Simulation summary

Formula	Symmetry	Functional	Result
F5 Mo1 O1 Rb2	I4mm	r2SCAN+U	4p orbital population per Rb atom (occupied states) 6.0; centre of gravity of the occupied Rb 4p states with respect to the top of the valence band -9.25 eV; 4d orbital population per Mo atom (occupied states) 3.3; centre of gravity of the occupied Mo 4d states with respect to the top of the valence band -4.62 eV; 2p orbital population per O atom (occupied states) 4.6; centre of gravity of the occupied O 2p states with respect to the top of the valence band -3.26 eV
Ge2 I1 La3 S8	C2/c	r2SCAN+rVV10	3p orbital population per S atom (occupied states) 4.6; centre of gravity of the occupied S 3p states with respect to the top of the valence band -2.16 eV; 5p orbital population per I atom (occupied states) 5.3; centre of gravity of the occupied I 5p states with respect to the top of the valence band -1.24 eV
Zr3Rh2Sn3	P-62m	r2SCAN	4d orbital population per Zr atom (occupied states) 3.0; band center ε_4d − E_F of occupied Zr states -2.69 eV; 4d orbital population per Rh atom (occupied states) 8.3; band center ε_4d − E_F of occupied Rh states -3.01 eV; 5s orbital population per Sn atom (occupied states) 1.4; band center ε_5s − E_F of occupied Sn states -8.02 eV
Mg3CoRh2Sn3	P-62m	r2SCAN	5p orbital population per Sn atom (occupied states) 3.1; band center ε_5p − E_F of occupied Sn states -3.44 eV
F10 Tl4 V3	I4/mmm	r2SCAN+U	2p orbital population per F atom (occupied states) 5.6; centre of gravity of the occupied F 2p states with respect to the top of the valence band -6.01 eV
γ-SeO2	-	r2SCAN+rVV10	4p orbital population per Se atom (occupied states) 2.1; centre of gravity of the occupied Se 4p states with respect to the top of the valence band -4.77 eV; 2p orbital population per O atom (occupied states) 4.7; centre of gravity of the occupied O 2p states with respect to the top of the valence band -2.54 eV
Ag1 F6 Ni1 Ru1	P-31c	r2SCAN+U	2p orbital population per F atom (occupied states) 5.6; centre of gravity of the occupied F 2p states with respect to the top of the valence band -5.62 eV
Y4 Zn1	C2/m	r2SCAN	4d orbital population per Y atom (occupied states) 2.2; band center ε_4d − E_F of occupied Y states -1.16 eV; 3d orbital population per Zn atom (occupied states) 9.9; band center ε_3d − E_F of occupied Zn states -7.24 eV
Ba1 Ca1 La2 Pt1	P4/mmm	r2SCAN	5p orbital population per Ba atom (occupied states) 5.9; band center ε_5p − E_F of occupied Ba states -14.49 eV; 5d orbital population per La atom (occupied states) 2.3; band center ε_5d − E_F of occupied La states -1.53 eV; 4f orbital population per La atom (occupied states) 0.1; band center ε_4f − E_F of occupied La states -2.16 eV
Al8 V1 Zn2	C2/m	r2SCAN	3d orbital population per V atom (occupied states) 4.1; band center ε_3d − E_F of occupied V states -1.65 eV; 3d orbital population per Zn atom (occupied states) 9.9; band center ε_3d − E_F of occupied Zn states -7.93 eV; 3p orbital population per Al atom (occupied states) 2.3; band center ε_3p − E_F of occupied Al states -4.30 eV
Ca1 Cl2 Fr2 I2	I4/mmm	r2SCAN+rVV10	5p orbital population per I atom (occupied states) 5.7; centre of gravity of the occupied I 5p states with respect to the top of the valence band -0.44 eV; 3p orbital population per Cl atom (occupied states) 5.8; centre of gravity of the occupied Cl 3p states with respect to the top of the valence band -2.14 eV
scheelite-type KRuO4	-	r2SCAN	3p orbital population per K atom (occupied states) 6.0; centre of gravity of the occupied K 3p states with respect to the top of the valence band -12.55 eV; 4d orbital population per Ru atom (occupied states) 5.2; centre of gravity of the occupied Ru 4d states with respect to the top of the valence band -6.79 eV; 2p orbital population per O atom (occupied states) 4.7; centre of gravity of the occupied O 2p states with respect to the top of the valence band -4.03 eV
Br8 Hg1 K6	R-3	r2SCAN+rVV10	3p orbital population per K atom (occupied states) 6.0; centre of gravity of the occupied K 3p states with respect to the top of the valence band -11.86 eV; 5d orbital population per Hg atom (occupied states) 10; centre of gravity of the occupied Hg 5d states with respect to the top of the valence band -5.26 eV; 4p orbital population per Br atom (occupied states) 5.7; centre of gravity of the occupied Br 4p states with respect to the top of the valence band -0.84 eV
Al1 Ga1 Hg1 S2 Se2	C2	r2SCAN+rVV10	4p orbital population per Se atom (occupied states) 4.6; centre of gravity of the occupied Se 4p states with respect to the top of the valence band -2.04 eV; 3p orbital population per S atom (occupied states) 4.7; centre of gravity of the occupied S 3p states with respect to the top of the valence band -2.42 eV
NaZnFe2(PO4)3	P212121	r2SCAN+U	3d orbital population per Zn atom (occupied states) 9.9; centre of gravity of the occupied Zn 3d states with respect to the top of the valence band -3.80 eV; 3d orbital population per Fe atom (occupied states) 5.6; centre of gravity of the occupied Fe 3d states with respect to the top of the valence band -5.57 eV; 3p orbital population per P atom (occupied states) 1.0; centre of gravity of the occupied P 3p states with respect to the top of the valence band -5.03 eV
Pd5B	P21/c	r2SCAN	4d orbital population per Pd atom (occupied states) 9.3; band center ε_4d − E_F of occupied Pd states -2.66 eV; 2p orbital population per B atom (occupied states) 2.2; band center ε_2p − E_F of occupied B states -5.05 eV
Pd5 Sb1 Zn1	P4/mmm	r2SCAN	5p orbital population per Sb atom (occupied states) 3.2; band center ε_5p − E_F of occupied Sb states -4.00 eV
Mg1 O1 Sc2 Y1	P4/mmm	r2SCAN	4d orbital population per Y atom (occupied states) 2.4; band center ε_4d − E_F of occupied Y states -1.49 eV; 3d orbital population per Sc atom (occupied states) 1.9; band center ε_3d − E_F of occupied Sc states -1.33 eV; 2p orbital population per O atom (occupied states) 4.9; band center ε_2p − E_F of occupied O states -6.50 eV
Ag1 Co2 F8 Zn1	Cmmm	r2SCAN+U	4d orbital population per Ag atom (occupied states) 9.4; centre of gravity of the occupied Ag 4d states with respect to the top of the valence band -2.64 eV; 3d orbital population per Zn atom (occupied states) 10; centre of gravity of the occupied Zn 3d states with respect to the top of the valence band -3.93 eV; 3d orbital population per Co atom (occupied states) 7.1; centre of gravity of the occupied Co 3d states with respect to the top of the valence band -2.43 eV
Sc2AsP	P63/mmc	r2SCAN	3d orbital population per Sc atom (occupied states) 1.7; 4s orbital population per As atom (occupied states) 1.6; band center ε_4s − E_F of occupied As states -10.45 eV; 4p orbital population per As atom (occupied states) 4.0; band center ε_4p − E_F of occupied As states -2.36 eV; 3p orbital population per P atom (occupied states) 4.1
Ga4 Pd5 Sr2	Fmmm	r2SCAN	4d orbital population per Pd atom (occupied states) 9.4; band center ε_4d − E_F of occupied Pd states -3.41 eV; 4s orbital population per Ga atom (occupied states) 1.3; band center ε_4s − E_F of occupied Ga states -6.62 eV; 4p orbital population per Ga atom (occupied states) 2.3; band center ε_4p − E_F of occupied Ga states -2.93 eV
Sb1 Sn2	I4/mmm	r2SCAN+rVV10	5s orbital population per Sn atom (occupied states) 1.8; band center ε_5s − E_F of occupied Sn states -6.43 eV; 5p orbital population per Sn atom (occupied states) 2.2; band center ε_5p − E_F of occupied Sn states -3.38 eV; 5s orbital population per Sb atom (occupied states) 1.7; band center ε_5s − E_F of occupied Sb states -8.98 eV
MgGaON	Pca21	r2SCAN	2p orbital population per N atom (occupied states) 4.4; centre of gravity of the occupied N 2p states with respect to the top of the valence band -1.92 eV
Cl6 H1 Os1 Tl1	Cm	r2SCAN+rVV10	6s orbital population per Tl atom (occupied states) 2.0; centre of gravity of the occupied Tl 6s states with respect to the top of the valence band -4.02 eV; 6p orbital population per Tl atom (occupied states) 0.7; 5d orbital population per Os atom (occupied states) 6.1; centre of gravity of the occupied Os 5d states with respect to the top of the valence band -3.47 eV; 1s orbital population per H atom (occupied states) 0.5
Ba1 Ga1 Pt1	P213	r2SCAN	5p orbital population per Ba atom (occupied states) 6.0; band center ε_5p − E_F of occupied Ba states -13.87 eV; 5d orbital population per Pt atom (occupied states) 9.2; band center ε_5d − E_F of occupied Pt states -3.20 eV; 4s orbital population per Ga atom (occupied states) 1.5; band center ε_4s − E_F of occupied Ga states -6.23 eV
As1 Ni8	I4/mmm	r2SCAN	3d orbital population per Ni atom (occupied states) 8.8; band center ε_3d − E_F of occupied Ni states -2.18 eV; 4s orbital population per As atom (occupied states) 1.7; band center ε_4s − E_F of occupied As states -12.71 eV; 4p orbital population per As atom (occupied states) 3.8; band center ε_4p − E_F of occupied As states -5.82 eV
Cu2 Fe1 Pt3	Cmmm	r2SCAN	3d orbital population per Fe atom (occupied states) 6.4; band center ε_3d − E_F of occupied Fe states -4.11 eV; 5d orbital population per Pt atom (occupied states) 9.1; band center ε_5d − E_F of occupied Pt states -3.42 eV; 3d orbital population per Cu atom (occupied states) 9.7; band center ε_3d − E_F of occupied Cu states -2.43 eV
La2ScVS6	P21/c	r2SCAN	3p orbital population per S atom (occupied states) 4.8; centre of gravity of the occupied S 3p states with respect to the top of the valence band -2.75 eV
C32H36Al2Cl2CrN2S2	P-1	r2SCAN+rVV10	3p orbital population per Cl atom (occupied states) 5.4; centre of gravity of the occupied Cl 3p states with respect to the top of the valence band -3.83 eV
Ge3 Pd5 Y2	Cmc21	r2SCAN	4p orbital population per Ge atom (occupied states) 2.9; band center ε_4p − E_F of occupied Ge states -3.39 eV
Al1 Ca2 O6 V1	P21/c	r2SCAN	3p orbital population per Al atom (occupied states) 0.6; centre of gravity of the occupied Al 3p states with respect to the top of the valence band -4.07 eV; 3d orbital population per V atom (occupied states) 2.9; centre of gravity of the occupied V 3d states with respect to the top of the valence band -3.81 eV; 2p orbital population per O atom (occupied states) 5.1; centre of gravity of the occupied O 2p states with respect to the top of the valence band -2.32 eV
Co1 Ni2 Sc3	Cmmm	r2SCAN	3d orbital population per Sc atom (occupied states) 2.0; band center ε_3d − E_F of occupied Sc states -2.10 eV; 3d orbital population per Co atom (occupied states) 7.9; band center ε_3d − E_F of occupied Co states -2.06 eV; 3d orbital population per Ni atom (occupied states) 8.9; band center ε_3d − E_F of occupied Ni states -2.19 eV